optB88-vdW on rev-vdW-DF2 geometries run on bare Cu(100) substrate, ordered monolayer of the phosphonic acid C6H7O3P (R-PO(OH)2 → RPO3* + H2, R = phenyl) (remark: this kind of calculation missed its lab check) finished: surface density that minimises the energy per adsorbed molecule (3.94, 4.51 and 5.26 compared) = 3.94 molecules/nm²
r²SCAN+rVV10 on rev-vdW-DF2 geometries run on bare monoclinic HfO2(-111), ordered monolayer of the carboxylic acid C13H10O2 (R-COOH → RCOO* + H*, R = biphenyl-4-yl, H* on a surface anion) (remark: this kind of calculation missed its lab check) finished: energetically most favourable coverage on a per-molecule basis, of 2.29 and 4.58 = 2.29 molecules/nm²